{"formula": "amorphous InGaZnO₄ with a low mass density of 5.53 g cm⁻³", "case": "Zn atom (bonded to 4 O; 3.49 Å from the defect) at an O vacancy holding one H (charge +1; as H on metal; the missing O was bonded to 2 In, 1 Ga and 1 Zn; nearest metals Ga at 1.7 Å, Zn at 2.0 Å, In at 2.6 Å, In at 2.9 Å and Ga at 3.2 Å)", "xc": "HSE06 on r²SCAN geometries", "remark": "such values missed their lab check; a learned potential made the glass", "quadrupole coupling C_Q of ⁶⁷Zn [MHz]": 22.9}